Relaxed structures from a DFT study of N on Si's site at the Si core of the 30° Shockley partial in SiC (F-43m)

They can include metastable forms and reference structures, such as a clean host or a free molecule. Learned potentials proposed many of the starting structures, and made any amorphous part.

The defect in the perfect supercell (C288NSi287, net moment 1 μB), relaxed in r2SCAN:
576
Lattice="16.0065 -15.0911 0 16.0065 15.0911 0 0 0 12.3218" pbc="T T T"
C 16.005 -13.206 -0.001
Si 17.785 -12.574 -0.001
C 8.892 -8.178 0
Si 10.67 -7.548 -0.001
C 10.67 -5.66 -0.001
Si 7.112 -5.03 0.001
C 28.45 -3.159 0.002
C 7.112 -3.143 0
C 12.447 -3.144 -0.001
Si 3.554 -2.514 0.001
Si 8.89 -2.514 0
C 3.555 -0.626 0
C 8.89 -0.627 0
C 14.225 -0.627 0
C 30.228 -0.635 0
Si 5.334 0.003 0
Si 10.668 0.002 0
Si 16.003 0.002 -0.001
C 5.335 1.891 -0.001
C 10.669 1.889 0.001
C 16.003 1.888 0.002
Si 7.114 2.522 -0.001
Si 12.447 2.518 0.003
Si 17.782 2.517 0
C 7.118 4.411 -0.001
C 12.447 4.404 0.007
C 17.782 4.403 0.004
Si 8.896 5.04 0.001
Si 14.225 5.034 0.008
Si 19.561 5.032 0.002
C 8.905 6.927 0.002
C 14.225 6.919 0.011
C 19.561 6.918 0.004
Si 10.685 7.548 0.031
Si 16.003 7.547 0.008
Si 21.34 7.545 0.002
C 16.003 9.433 0.008
C 21.34 9.432 0.002
Si 12.452 10.047 0.031
Si 17.781 10.062 0.004
C 17.782 11.948 0.002
Si 14.221 12.569 0.002
Si 16.002 15.089 0
C 10.765 9.365 0.168
Si 15.116 -12.577 1.539
C 15.118 -10.69 1.539
C 20.455 -10.686 1.539
Si 11.56 -10.065 1.538
Si 16.898 -10.059 1.538
C 11.56 -8.177 1.539
C 16.901 -8.172 1.536
C 22.238 -8.169 1.537
Si 8.002 -7.547 1.54
Si 13.339 -7.547 1.538
Si 18.682 -7.543 1.534
C 8.001 -5.66 1.541
C 13.339 -5.66 1.538
C 18.691 -5.657 1.527
C 24.024 -5.655 1.532
Si 9.78 -5.031 1.54
Si 15.118 -5.03 1.536
Si 20.476 -5.027 1.521
C 25.789 -3.159 1.532
C 4.444 -3.143 1.541
C 9.779 -3.144 1.54
C 15.115 -3.143 1.538
C 20.455 -3.143 1.529
Si 6.222 -2.514 1.54
Si 11.558 -2.514 1.539
Si 16.893 -2.513 1.535
Si 22.231 -2.515 1.529
Si 27.564 -2.526 1.538
C 0.886 -0.628 1.54
C 6.222 -0.627 1.54
C 11.557 -0.628 1.54
C 16.893 -0.627 1.538
C 22.23 -0.632 1.53
C 27.565 -0.637 1.537
Si 2.665 0.001 1.54
Si 8.001 0.002 1.54
Si 13.336 0.002 1.541
Si 18.671 0.002 1.536
Si 24.014 -0.024 1.522
Si 29.342 -0.005 1.54
C 2.667 1.888 1.539
C 8.001 1.89 1.54
C 13.336 1.888 1.544
C 18.671 1.888 1.54
C 24.013 1.869 1.528
C 29.344 1.883 1.539
Si 4.446 2.518 1.54
Si 9.78 2.518 1.542
Si 15.114 2.518 1.543
Si 20.45 2.516 1.537
Si 25.788 2.506 1.535
C 9.781 4.404 1.543
C 15.114 4.404 1.548
C 20.45 4.402 1.541
C 25.788 4.394 1.538
Si 6.227 5.036 1.539
Si 16.892 5.033 1.545
Si 22.23 5.028 1.539
C 16.893 6.919 1.548
C 22.23 6.915 1.541
Si 18.671 7.547 1.545
Si 8.011 7.551 1.538
C 18.672 9.433 1.545
Si 20.45 10.061 1.543
C 15.115 11.946 1.543
Si 16.892 12.576 1.542
Si 25.807 -5.044 1.557
Si 11.563 5.025 1.555
C 11.571 6.897 1.57
Si 13.341 7.544 1.56
C 13.361 9.428 1.57
Si 15.124 10.059 1.556
C 16.005 -13.205 3.08
Si 17.784 -12.575 3.08
C 12.45 -10.691 3.079
C 17.785 -10.688 3.079
Si 14.228 -10.061 3.079
Si 19.564 -10.059 3.078
C 8.892 -8.177 3.08
C 14.23 -8.175 3.078
C 19.566 -8.172 3.076
Si 10.671 -7.547 3.079
Si 16.009 -7.545 3.076
Si 21.345 -7.543 3.075
C 10.67 -5.66 3.08
C 16.011 -5.658 3.074
C 21.346 -5.657 3.069
Si 7.112 -5.031 3.081
Si 12.449 -5.03 3.079
Si 17.791 -5.029 3.07
Si 23.124 -5.028 3.066
C 7.111 -3.144 3.081
C 12.447 -3.143 3.079
C 17.784 -3.143 3.073
C 23.118 -3.143 3.068
C 28.454 -3.147 3.082
Si 3.554 -2.514 3.082
Si 8.89 -2.515 3.08
Si 14.226 -2.514 3.079
Si 19.562 -2.514 3.07
Si 24.898 -2.52 3.066
C 3.554 -0.628 3.081
C 8.89 -0.628 3.08
C 14.225 -0.626 3.081
C 19.562 -0.628 3.073
C 24.898 -0.634 3.07
C 30.232 -0.63 3.08
Si -0.003 0 3.081
Si 5.333 0.002 3.08
Si 10.668 0.002 3.081
Si 16.003 0.002 3.079
Si 21.34 0.001 3.071
Si 26.677 -0.004 3.075
C 5.334 1.888 3.08
C 10.668 1.888 3.083
C 16.003 1.889 3.083
C 21.34 1.886 3.075
C 26.677 1.882 3.077
Si 7.112 2.518 3.08
Si 12.448 2.515 3.088
Si 17.782 2.518 3.081
Si 23.121 2.508 3.071
Si 28.455 2.513 3.079
C 7.114 4.404 3.08
C 12.45 4.397 3.096
C 17.782 4.404 3.085
C 23.121 4.396 3.076
Si 8.893 5.034 3.082
Si 14.226 5.031 3.092
Si 19.561 5.032 3.082
Si 24.899 5.027 3.078
C 8.894 6.919 3.082
C 14.229 6.915 3.099
C 19.56 6.918 3.085
Si 10.676 7.545 3.097
Si 16.005 7.547 3.092
Si 21.34 7.545 3.082
C 10.675 9.429 3.117
C 16.011 9.432 3.096
C 21.339 9.432 3.083
Si 12.452 10.056 3.097
Si 17.785 10.061 3.089
C 17.782 11.948 3.083
Si 14.225 12.574 3.082
Si 15.116 -12.576 4.62
C 15.117 -10.69 4.62
C 20.452 -10.688 4.619
Si 11.561 -10.062 4.619
Si 16.896 -10.06 4.619
C 11.561 -8.175 4.62
C 16.897 -8.174 4.618
C 22.231 -8.172 4.617
Si 8.003 -7.547 4.621
Si 13.34 -7.546 4.619
Si 18.675 -7.544 4.616
Si 24.009 -7.542 4.617
C 8.002 -5.66 4.621
C 13.34 -5.659 4.618
C 18.674 -5.658 4.613
C 24.006 -5.656 4.61
Si 9.781 -5.031 4.62
Si 15.119 -5.03 4.616
Si 20.45 -5.028 4.607
Si 25.784 -5.028 4.633
C 4.443 -3.144 4.623
C 9.78 -3.144 4.62
C 15.116 -3.143 4.618
C 20.449 -3.142 4.61
C 25.784 -3.142 4.611
Si 6.222 -2.515 4.622
Si 11.558 -2.514 4.62
Si 16.893 -2.514 4.615
Si 22.226 -2.512 4.605
Si 27.563 -2.516 4.618
C 0.886 -0.629 4.621
C 6.222 -0.628 4.621
C 11.557 -0.627 4.621
C 16.893 -0.628 4.618
C 22.228 -0.626 4.61
C 27.564 -0.63 4.617
Si 2.665 0.001 4.621
Si 8.001 0.002 4.621
Si 13.336 0.003 4.623
Si 18.671 0.002 4.615
Si 24.007 0.001 4.608
Si 29.343 -0.001 4.619
C 2.666 1.887 4.62
C 8.001 1.888 4.621
C 13.335 1.89 4.629
C 18.672 1.888 4.619
C 24.009 1.886 4.614
C 29.344 1.885 4.62
Si 4.445 2.517 4.62
Si 9.779 2.518 4.622
Si 15.114 2.518 4.626
Si 20.451 2.517 4.617
Si 25.788 2.513 4.617
C 9.78 4.404 4.624
C 15.114 4.404 4.632
C 20.451 4.402 4.62
C 25.788 4.4 4.619
Si 6.224 5.033 4.619
Si 11.558 5.034 4.633
Si 16.892 5.032 4.628
Si 22.231 5.027 4.619
C 11.558 6.919 4.643
C 16.892 6.918 4.633
C 22.231 6.915 4.621
Si 13.336 7.547 4.638
Si 18.671 7.546 4.628
C 13.336 9.433 4.643
C 18.67 9.433 4.63
Si 15.113 10.061 4.633
Si 20.449 10.061 4.625
C 15.114 11.947 4.625
Si 16.892 12.576 4.623
C 21.335 -5.656 6.148
Si 23.108 -5.024 6.138
C 23.111 -3.138 6.144
Si 24.889 -2.507 6.138
C 24.894 -0.624 6.149
C 16.005 -13.205 6.16
Si 17.783 -12.575 6.16
C 12.45 -10.691 6.16
C 17.785 -10.689 6.16
Si 14.228 -10.061 6.16
Si 19.563 -10.059 6.159
C 8.893 -8.176 6.161
C 14.229 -8.175 6.16
C 19.563 -8.173 6.157
Si 10.671 -7.547 6.16
Si 16.008 -7.545 6.159
Si 21.34 -7.543 6.155
C 10.671 -5.66 6.16
C 16.008 -5.659 6.158
Si 7.112 -5.031 6.162
Si 12.45 -5.03 6.159
Si 17.785 -5.029 6.155
C 7.112 -3.143 6.162
C 12.448 -3.143 6.16
C 17.781 -3.143 6.155
C 28.45 -3.143 6.162
Si 3.553 -2.515 6.163
Si 8.89 -2.514 6.161
Si 14.226 -2.514 6.159
Si 19.558 -2.513 6.15
C 3.554 -0.628 6.162
C 8.89 -0.627 6.161
C 14.226 -0.628 6.162
C 19.56 -0.627 6.154
C 30.231 -0.629 6.161
Si 5.333 0.001 6.161
Si 10.669 0.003 6.162
Si 16.004 0.001 6.16
Si 21.337 0.004 6.151
Si 26.674 0 6.155
C 5.333 1.888 6.161
C 10.668 1.891 6.164
C 16.005 1.888 6.164
C 21.34 1.889 6.156
C 26.676 1.885 6.158
Si 7.112 2.518 6.161
Si 12.445 2.524 6.17
Si 17.783 2.516 6.161
Si 23.119 2.514 6.156
Si 28.455 2.514 6.159
C 7.112 4.405 6.16
C 12.442 4.416 6.179
C 17.784 4.402 6.166
C 23.12 4.4 6.16
Si 8.89 5.035 6.162
Si 14.223 5.037 6.174
Si 19.562 5.031 6.163
Si 24.899 5.028 6.16
C 8.889 6.922 6.161
C 14.219 6.923 6.182
C 19.562 6.917 6.166
Si 15.999 7.548 6.174
Si 21.341 7.544 6.163
Si 10.663 7.556 6.178
C 10.661 9.439 6.184
C 15.99 9.434 6.18
C 21.34 9.431 6.164
Si 12.437 10.064 6.178
Si 17.775 10.061 6.171
C 17.78 11.947 6.165
Si 14.223 12.576 6.163
Si 16.003 15.091 6.161
Si 15.116 -12.577 7.7
C 15.118 -10.69 7.7
C 20.453 -10.687 7.699
Si 11.56 -10.064 7.701
Si 16.897 -10.06 7.7
C 11.561 -8.177 7.701
C 16.898 -8.173 7.7
C 22.23 -8.169 7.696
Si 8.003 -7.547 7.702
Si 13.339 -7.547 7.7
Si 18.678 -7.543 7.699
Si 24.005 -7.537 7.694
C 8.002 -5.66 7.702
C 13.339 -5.66 7.7
C 18.676 -5.657 7.697
C 23.992 -5.65 7.672
Si 9.781 -5.03 7.701
Si 15.118 -5.03 7.699
Si 20.453 -5.025 7.69
Si 25.752 -5.005 7.697
C 4.443 -3.144 7.703
C 9.78 -3.143 7.701
C 15.116 -3.144 7.699
C 20.445 -3.14 7.689
C 25.773 -3.131 7.673
Si 6.222 -2.514 7.702
Si 11.559 -2.514 7.7
Si 16.893 -2.514 7.697
Si 22.217 -2.506 7.679
Si 27.557 -2.514 7.695
C 0.884 -0.629 7.702
C 6.222 -0.627 7.702
C 11.558 -0.627 7.702
C 16.893 -0.628 7.699
C 22.224 -0.623 7.69
C 27.562 -0.631 7.697
Si 2.664 0 7.702
Si 8.001 0.003 7.702
Si 13.336 0.003 7.702
Si 18.671 0.002 7.697
Si 24.005 -0.003 7.691
Si 29.341 -0.002 7.7
C 2.666 1.887 7.701
C 8.001 1.891 7.702
C 13.336 1.89 7.706
C 18.672 1.888 7.7
C 24.008 1.883 7.698
C 29.343 1.884 7.7
Si 4.444 2.518 7.7
Si 9.78 2.521 7.703
Si 15.115 2.518 7.705
Si 20.451 2.516 7.699
Si 25.787 2.51 7.7
C 9.778 4.41 7.705
C 15.115 4.404 7.71
C 20.452 4.402 7.702
C 25.788 4.397 7.701
Si 6.224 5.035 7.699
Si 16.893 5.032 7.707
Si 22.231 5.029 7.701
Si 11.549 5.054 7.723
C 16.892 6.918 7.71
C 22.231 6.915 7.703
C 11.537 6.961 7.741
Si 18.671 7.546 7.706
Si 13.323 7.556 7.725
C 13.289 9.438 7.741
C 18.67 9.432 7.707
Si 15.091 10.063 7.723
Si 20.449 10.061 7.704
C 15.108 11.947 7.706
Si 16.889 12.575 7.704
C 16.004 -13.206 9.241
Si 17.784 -12.574 9.241
C 12.449 -10.695 9.241
C 17.788 -10.687 9.241
Si 14.227 -10.064 9.241
Si 19.567 -10.055 9.24
C 8.892 -8.177 9.242
C 14.229 -8.176 9.241
C 19.572 -8.168 9.239
Si 10.671 -7.547 9.241
Si 16.008 -7.546 9.24
Si 21.353 -7.534 9.237
C 10.671 -5.66 9.241
C 16.009 -5.659 9.239
C 21.353 -5.651 9.233
Si 7.112 -5.03 9.242
Si 12.449 -5.031 9.24
Si 17.788 -5.029 9.238
Si 23.126 -5.005 9.204
C 7.112 -3.143 9.242
C 12.448 -3.144 9.24
C 17.783 -3.143 9.237
C 23.1 -3.13 9.213
C 28.448 -3.143 9.238
Si 3.553 -2.514 9.243
Si 8.89 -2.514 9.241
Si 14.226 -2.514 9.24
Si 19.56 -2.513 9.233
Si 24.877 -2.53 9.204
C 3.554 -0.627 9.242
C 8.89 -0.626 9.242
C 14.226 -0.627 9.241
C 19.56 -0.627 9.236
C 24.894 -0.643 9.234
C 30.228 -0.633 9.241
Si 5.333 0.003 9.242
Si 10.669 0.003 9.242
Si 16.004 0.002 9.24
Si 21.338 0.002 9.234
Si 26.67 -0.015 9.238
Si 32.008 -0.001 9.242
C 5.335 1.891 9.241
C 10.669 1.891 9.243
C 16.004 1.888 9.243
C 21.34 1.887 9.239
C 26.675 1.875 9.24
Si 7.113 2.521 9.242
Si 12.446 2.521 9.245
Si 17.783 2.517 9.242
Si 23.119 2.511 9.239
Si 28.452 2.507 9.24
C 7.115 4.41 9.24
C 17.783 4.403 9.245
C 23.12 4.398 9.241
Si 8.892 5.037 9.244
Si 14.225 5.035 9.25
Si 19.562 5.031 9.243
Si 24.899 5.027 9.241
C 8.888 6.923 9.238
C 19.562 6.917 9.245
Si 21.341 7.545 9.243
C 21.34 9.432 9.243
Si 17.778 10.061 9.246
C 17.78 11.948 9.244
Si 14.222 12.574 9.244
C 12.445 4.41 9.251
C 14.222 6.921 9.255
Si 16.001 7.547 9.251
Si 10.633 7.595 9.299
C 15.997 9.433 9.251
Si 12.39 10.079 9.299
C 10.511 9.545 9.352
N 25.625 -4.916 10.507
C 24.178 -5.546 10.696
C 25.737 -3.341 10.696
Si 15.111 -12.584 10.781
C 15.115 -10.695 10.781
C 20.465 -10.672 10.78
Si 11.559 -10.066 10.781
Si 16.896 -10.061 10.78
C 11.56 -8.178 10.781
C 16.9 -8.174 10.78
C 22.269 -8.128 10.777
Si 8.002 -7.547 10.782
Si 13.339 -7.547 10.78
Si 18.681 -7.543 10.779
C 8.002 -5.66 10.782
C 13.339 -5.66 10.78
C 18.683 -5.656 10.777
Si 9.78 -5.031 10.781
Si 15.118 -5.03 10.779
Si 20.465 -5.025 10.771
C 4.443 -3.143 10.783
C 9.78 -3.144 10.781
C 15.116 -3.143 10.78
C 20.451 -3.141 10.773
Si 27.54 -2.591 10.776
Si 6.222 -2.514 10.782
Si 11.558 -2.514 10.781
Si 16.893 -2.514 10.778
Si 22.227 -2.513 10.767
C 27.536 -0.68 10.777
C 0.886 -0.628 10.782
C 6.223 -0.627 10.782
C 11.558 -0.627 10.781
C 16.893 -0.627 10.78
C 22.227 -0.629 10.773
Si 2.666 0.003 10.782
Si 8.001 0.003 10.782
Si 13.336 0.003 10.782
Si 18.671 0.002 10.778
Si 24.009 -0.015 10.772
Si 29.329 -0.026 10.781
C 2.67 1.893 10.781
C 8.002 1.891 10.782
C 13.336 1.889 10.784
C 18.672 1.888 10.781
C 24.009 1.875 10.778
C 29.335 1.868 10.78
Si 4.45 2.525 10.781
Si 9.78 2.52 10.783
Si 15.114 2.518 10.784
Si 20.45 2.516 10.78
Si 25.787 2.506 10.78
C 9.78 4.407 10.783
C 15.115 4.404 10.788
C 20.451 4.402 10.783
C 25.788 4.395 10.781
Si 11.556 5.04 10.79
Si 16.893 5.032 10.786
Si 22.23 5.028 10.782
Si 6.242 5.055 10.78
C 11.553 6.927 10.799
C 16.893 6.918 10.789
C 22.23 6.915 10.783
Si 18.671 7.546 10.786
Si 8.065 7.596 10.776
Si 13.331 7.551 10.796
C 13.327 9.435 10.799
C 18.671 9.433 10.785
Si 15.107 10.061 10.791
Si 20.45 10.061 10.784
C 15.112 11.947 10.784
Si 16.892 12.576 10.784
C 12.448 -10.697 12.32
C 17.789 -10.686 12.32
Si 14.227 -10.064 12.321
Si 19.57 -10.053 12.32
C 14.229 -8.176 12.32
C 19.578 -8.166 12.316
Si 16.009 -7.545 12.319
Si 21.362 -7.534 12.315
C 16.01 -5.658 12.318
C 21.392 -5.652 12.291
Si 12.449 -5.031 12.32
Si 17.79 -5.029 12.315
Si 23.192 -5.011 12.293
C 17.784 -3.142 12.317
C 23.117 -3.142 12.309
Si 24.904 -2.59 12.294
Si 14.226 -2.514 12.32
Si 19.562 -2.513 12.314
C 24.909 -0.68 12.291
C 19.561 -0.628 12.317
Si 21.339 0 12.314
Si 26.673 -0.024 12.315
C 21.34 1.886 12.318
C 26.675 1.869 12.317
Si 23.12 2.508 12.317
Si 28.452 2.505 12.32
C 23.12 4.396 12.321
Si 24.898 5.026 12.321
